Computed values

At the DFT-PBE level, tetragonal palladium oxide PdO2 (P42/mnm) shows a formation energy of -0.3 eV per atom.
According to DFT-r2SCAN, Li5V3O8 (R-3m) has a volumetric mass density of 3.88 g/cm³, an E_hull (compound itself excluded from the hull) of 48 meV atom⁻¹ and an E_coh per atom of 5.31 eV per atom.